Simulation summary

Ta on a Si site at the Si-terminated CoSi$_2$(111)/bilayer graphene coincidence interface, lowest-energy site, 1 solute per 1.10 nm², 3:7 surface-cell match, 10.9° rotation, graphene strained 0.1% and 0.1%; r2SCAN+rVV10 (remark: an idealized interface, with no sites tried inside the graphene); d$_{min}$(Ta-Co) at the Ta solute 2.34 Å; d$_{min}$(Ta-Si) at the Ta solute 2.62 Å; q$_{Bader}$ of the Ta solute 1.33 e; volume of the Voronoi polyhedron around the Ta solute 14.3 Å^3